a (102)-oriented TaVW surface (P4/nmm) was studied in r²SCAN, where its surface energy σ equals 2.9 J m⁻².

HfGe2O6 (C2/c) was studied in HSE06, where its computed bandgap energy equals 6.0 eV.

Within HSE06, Rb3Hg2Cl2F5 (I4/mmm) is found to have a computed bandgap energy of 3.0 eV.

SrCu3Si2 (C2/m) was studied in r²SCAN, where its formation energy from the elements equals -0.3 eV per atom.

Within r²SCAN, SmAlO3 (Pnma) is found to have a bulk elastic modulus of 200 GPa. Experimentally, SmAlO3 (Pnma) has a bulk modulus of 198 GPa (perovskite, isotropic aggregate).

shortite Na2Ca2(CO3)3 was studied in r²SCAN+U ΔSCF, scaled to measurement, where its estimated energy of the first Ce³⁺ 4f–5d absorption band equals 3.80 eV.

YAgPb (P-62m) was studied in r²SCAN, where its atomic volume equals 25 Å^3/atom.

Within r²SCAN, Dy3Mn2Co7 (R-3m) is found to have a theoretical density of 9.33 g/cm³, a ΔE vs. competing phases of 13 meV per atom and a DOS at the Fermi level of 0.59 per eV per atom.

Within the study of adsorption in HSE06 (starting from r²SCAN+rVV10's structures), a (0001)-oriented KPb2(CO3)2F surface (P63/mmc) is found to have a H2O adsorption energy (HSE06) of -0.28 eV.

Within r²SCAN, LiHf2N3 (Cmcm) is found to have a bulk elastic modulus of 132 GPa.

BaPbSi2O6 (Cmcm) was studied in DD-RSH-CAM with spin-orbit coupling, where its computed DD-RSH-CAM direct–fundamental gap difference Eg,dir − Eg equals 0.29 eV.

LiLuW2O8 (P2/c) was studied in r²SCAN, where its bulk elastic modulus equals 104 GPa.

MgCu2-type HfMo2 was studied in r²SCAN, where its shear modulus of elasticity equals 71 GPa and its elastic modulus (E) equals 192 GPa.

Within r²SCAN, the (100) surface of Bi4Cu4W7O29(SeO3) (P1) is found to have a surface energy σ of 0.5 J m⁻².

Within r²SCAN, hafnium oxide phosphate (Hf2O(PO4)2) (Cmce) is found to have a bulk elastic modulus of 169 GPa.

Within r²SCAN, the (010) surface of lithium thioantimonate (Li3SbS4) (Pmn21) is found to have an E_vac − E_VBM of 6.5 eV.

Within r²SCANh, half-Heusler MgNiSb is found to have a theoretical density of 6.25 g/cm³ and a ΔE vs. competing phases of -42 meV per atom.

KAg2 (P63/mmc) (compare: elements) was studied in LDA, where its V0 (LDA) equals 21.79 Å^3/atom and its LDA formation energy equals 0.022 eV per atom.

Within r²SCAN+rVV10, NaSrBi2 (P4/nmm) is found to have a theoretical density of 6.50 g/cm³, a ΔE vs. competing phases of 126 meV per atom, a cohesive energy per atom of 2.63 eV per atom and a DOS at the Fermi level of 0.46 per eV per atom.

Bi6TeO12 (R-3) was studied in r²SCAN, where its theoretical density equals 8.80 g/cm³, its ΔE vs. competing phases equals 13 meV per atom and its cohesive energy per atom equals 3.89 eV per atom.

Within DD-RSH-CAM with spin-orbit coupling, La2(CN2)3 (C2/m) is found to have a computed DD-RSH-CAM direct–fundamental gap difference Eg,dir − Eg of 0.05 eV.

Within r²SCAN, a (001)-oriented SrTi2Nb2O6 surface (P4/mmm) is found to have a work function of 2.3 eV.

Within r²SCAN, a (150)-oriented Ti2Zn2In surface (Cmmm) is found to have a surface energy σ of 1.4 J m⁻².

Within r²SCAN, a (10-14)-oriented Nb7Zn6 surface (R-3m) is found to have a work function of 4.1 eV.